Mn1 O6 Se2 Sr1 in P21/c, #14; r²SCAN+U; manganese 3d occupation number per atom: 5.2; normalized first moment of the occupied Mn 3d projected density of states about the VBM: -2.12 eV; selenium 4p occupation number per atom: 2.1; normalized first moment of the occupied Se 4p projected density of states about the VBM: -5.45 eV; oxygen 2p occupation number per atom: 5.0; normalized first moment of the occupied O 2p projected density of states about the VBM: -3.37 eV
As1 Eu4 Se3 in I4/mmm, #139; r²SCAN+rVV10; europium 5d occupation number per atom: 1.5; europium 4f occupation number per atom: 6.8; europium 4f band centre (filled states only, Fermi level at zero): -0.26 eV; arsenic 4s occupation number per atom: 1.4; arsenic 4s band centre (filled states only, Fermi level at zero): -9.66 eV; arsenic 4p occupation number per atom: 3.8
In1 Nb1 O4 in Pnc2, #30; r²SCAN; indium 5s occupation number per atom: 0.5; normalized first moment of the occupied In 5s projected density of states about the VBM: -4.80 eV; indium 5p occupation number per atom: 0.7; normalized first moment of the occupied In 5p projected density of states about the VBM: -3.24 eV; niobium 4d occupation number per atom: 2.5; normalized first moment of the occupied Nb 4d projected density of states about the VBM: -3.46 eV
Au1 Hf1 Ni1 in I4mm, #107; r²SCAN; hafnium 5d occupation number per atom: 3.2; hafnium 5d band centre (filled states only, Fermi level at zero): -2.95 eV; nickel 3d occupation number per atom: 8.9; nickel 3d band centre (filled states only, Fermi level at zero): -1.75 eV; gold 5d occupation number per atom: 9.5; gold 5d band centre (filled states only, Fermi level at zero): -5.55 eV